OH-covered a-SiO2 with 4.1 OH nm⁻², reaction O-H* + O-WCl4* → (O)2WCl3* + HCl (later ligand exchange; following O-H* + WCl5 → O-WCl4* + HCl; the grafted W is bonded to one O and one OH of the surface), 1.45 nm² supercell by RPBE//r2SCAN+rVV10 (remark: r2SCAN+rVV10 missed its lab check on barriers; a higher saddle may lie on the way; a lower path may exist; one patch of a glass that a learned potential made) -> activation barrier 0.58 eV, reverse barrier (from the adsorbed products) 0.10 eV, overall barrier (largest rise from any state to a later one, desorption included) 0.58 eV